First-principles data

* monoclinic Y2CoRh2Ge (C2/m, no. 12): MS2 (remark: doubtful: it includes the strain energy of another functional's geometry) formation energy referenced to the R-3m phases of Y2Rh3Ge and Y2Co3Ge -1.361 meV/atom